Fe3Co [P4/mmm], (100) surface
functional: r2SCAN
surface energy per unit area: 2.7 J/m²

Zr4TaAl3 [I4/mcm, no. 140], (211) face
functional: r2SCAN
surface energy per unit area: 2.0 J/m²

lanthanum ferrite perovskite [Pnma, no. 62], (121) face
functional: r²SCAN+U
remark: perhaps lowered by a distortion
surface energy per unit area: 1.1 J/m²

NaAlS2 [I-42d, no. 122], (102) face
functional: r²SCAN+rVV10
surface energy per unit area: 0.8 J/m²